Simulation summary

r²SCAN predicts that K6Na3Al3H4F14 in No. 71 has a volume of 13.2 Å³/atom.